* Zn₂PCl (space group P3m1), +1.5% equibiaxial strain in (0001): PBE+D3(BJ) energy relative to the unstrained cell 3.404 meV/atom, mean in-plane stress, positive in tension 1.961 GPa